magnesium zinc selenide Mg$_3$ZnSe$_4$ (No. 166), at p = 2.5 GPa / DFT-PBEsol (remark: without LO-TO splitting) / highest zone-center phonon 339 cm-1
Ca-Cd-Pd-Pt compound CaCd$_2$PdPt (No. 63), at the lattice parameters of CaMg$_2$PdPt / DFT-PBEsol (remark: without LO-TO splitting) / highest zone-center phonon 238 cm-1